DFT results

| crystal | symmetry | system | method | remark | result |
|---|---|---|---|---|---|
| Ca₅Pd₄Au | P4/mmm | neutral missing Ca atom (site 2 of 3), pure-element reservoirs, 40-atom supercell | PET-OMAD-S (machine-learned potential) | - | formation enthalpy 2.62 eV |
| CsGdTe₄ (100) surface | P4/nbm | 6.8 Å thin film | r2SCAN | - | maximum site-projected spin moment 6.809 Bohr magnetons |
| Al₂NP | Cm | - | r2SCAN+D4 | - | average volume per atom 14.6 Å³/atom |
| Pb5S2SeTe2 | C2 | Br substituting for S (site 1 of 2), 1 in 6 | LAK | doubtful: it includes the strain energy of another functional's geometry | ΔE_sub -0.05 eV |